Calculated properties

lone Ru adatom on 3% biaxially compressed Au(111)
functional: r2SCAN+rVV10
distance to the nearest Au atom (at its lowest site): 2.59 Å
height above the clean surface's outermost atom (at its lowest site): 1.88 Å
Bader charge (at its lowest site): 0.47 e
magnitude of its Hirshfeld spin moment (at its lowest site): 2.80 μB